Computed values

Crystal & Symmetry & Theory & Second-order elastic constant C$_{46}$ [GPa] \\
\hline
C$_{5}$H$_{6}$N$_{4}$O & P2$_{1}$ & r2SCAN+rVV10 & 2.3 \\